Compound, Method, E − E_initial [eV]
"Si: the Si(001) surface with 4 Cl and 2 Si added, structure 0bda2c", r2SCAN, -2.06